Calculated properties

compound; symmetry; system; functional; result
GaNaTe₂; #156; -; r2SCAN+rVV10; ΔH_f -0.51 eV per atom
TaFeIr2Al2; P-3m1; (10-10) surface; r2SCAN; surface energy γ 2.27 J/m2
CuLa₈Li₃Nb₄O₂₄; #2; (110)-oriented surface; r2SCAN; surface energy γ 0.97 J/m2
K2BaCuGaSi3; Pmn21; -; r2SCANh; net magnetic moment μ 0.00 μ_B/atom